PET-OMAD-S (machine-learned potential) gives orthorhombic Mo₂WTa₃(010) surface in Amm2 (thickness t = 8.0 Å) a surface formation energy of 3.41 J m-2.